Crystal	Symmetry	Case	Theory	Result
Hg6SSe2Te3	P3m1	neutral Se vacancy (site 2 of 2), 36-atom cell, from the pure elements	r²SCAN	E_form 1.28 eV
trigonal ordered PtS0.5Se0.5Te	P3m1, No. 156	2D slab, 1-layer-thick film	PBE+D3(BJ)	average DOS within approximately ±0.2 eV of the Fermi level 0.255 states/eV per atom